Simulation summary

Crystal; Symmetry; System; Theory; Remark; Electron affinity (EA) [eV]; expt.
Cd2AsCl; #156; (11-20)-oriented surface, film 4.4 angstroms in thickness; r2SCAN+D3(BJ); -; 3.63; -
Sb2Se3; #62; nanosheet, 2 layers thick; PBE+rVV10L; -; 4.28; Sb2Se3 (Pnma): electron affinity 4.15 eV
1T-SnSe2; #164; nanosheet, 1-layer slab; MS2; -; 5.13; SnSe2 (P-3m1): electron affinity 5.18 eV (n-type)
Sc3In2N5; Immm; (010) surface, 6.8 Å film; r²SCAN; -; 2.45; -
SrCaTi2O6; I-42m; (100) surface, 5.5 Å film; GGA-PBE; -; 2.39; -
Pb3SnO4; #6; nanosheet, 2 layers thick; DFT-LDA; doubtful; 3.63; -
CdHgSeTe; #156; (11-20)-oriented surface, film 6.8 angstroms in thickness; PBEsol+D3(BJ); -; 3.86; -
GeSi3C3Sn; #156; (11-20)-oriented surface, film 8.3 angstroms in thickness; GGA-PBE; -; 4.18; -